Simulation summary

Ta2Ru3Co3 (P4mm), neutral Ru vacancy (next to 4 Co, 4 Ru and 4 Ta), 32-atom cell | AM05 | DOS near EF (about ±0.4 eV): 1.172 states/eV per atom
ZrCuGeAs (P4/nmm), Zn substituting for Cu, 1 in 8 | PBEsol | DOS near EF (about ±0.4 eV): 0.259 states/eV per atom
Hf3P (Cmcm), neutral phosphorus monovacancy, 24-atom host supercell | r²SCAN+SOC | DOS near EF (about ±0.4 eV): 0.657 states/eV per atom
Ti2CoNi2Si10 (R-3m), neutral nickel monovacancy, 45-atom host supercell | r2SCAN | DOS near EF (about ±0.4 eV): 0.297 states/eV per atom
pyrochlore Y2V2O7, hafnium-for-vanadium substitution, substituted fraction x = 1/8 | r²SCAN+rVV10 | DOS near EF (about ±0.4 eV): 0.183 states/eV per atom | spin polarization near EF: 99.95 % | net spin magnetic moment per cell: 7 μB | max. atomic spin moment ms: 0.892 μB
PtVMoSe6, neutral Mo-on-Se antisite (next to 2 Mo and 1 Pt) in a sheet, 27-atom cell | PBEsol | DOS near EF (about ±0.4 eV): 0.479 states/eV per atom
NiAl4 (I4/mmm), neutral nickel-on-aluminum antisite defect (13-fold site), 45-atom host supercell | r2SCAN | DOS near EF (about ±0.4 eV): 0.374 states/eV per atom
W3Si5C8 (Cm), gallium-for-silicon substitution (site 5 of 5), substituted fraction x = 1/10 | HSE06 (remark: doubtful: the cell isn't fully relaxed) | DOS near EF (about ±0.4 eV): 0.124 states/eV per atom
W2Ir9Pt (P4/mmm) | GAM | DOS near EF (about ±0.4 eV): 0.708 states/eV per atom
Ti2AlC MAX phase (P63/mmc) | vdW-DF3-opt2 | DOS near EF (about ±0.4 eV): 0.405 states/eV per atom
Bi3Se4 (R-3m) | BEEF-vdW | DOS near EF (about ±0.4 eV): 0.372 states/eV per atom
YCuAl2 (C2/m), neutral copper monovacancy (site 1 of 2), 36-atom host supercell | HSE06 | DOS near EF (about ±0.4 eV): 0.422 states/eV per atom
La2Ag3CuSn4 (P-4m2), neutral tin monovacancy (site 1 of 3), 30-atom host supercell | HSE06 | DOS near EF (about ±0.4 eV): 0.349 states/eV per atom
La2CuSn4 (Pm) | BLYP | DOS near EF (about ±0.4 eV): 0.348 states/eV per atom
HfW3N2 (P4mm), bismuth-for-tungsten substitution (site 3 of 3), Bi doping level: 8.33% | HSE06 | DOS near EF (about ±0.4 eV): 0.219 states/eV per atom
HfW2C2 (R-3m), boron-for-carbon substitution, substituted fraction x = 1/14 | PBEsol | DOS near EF (about ±0.4 eV): 0.417 states/eV per atom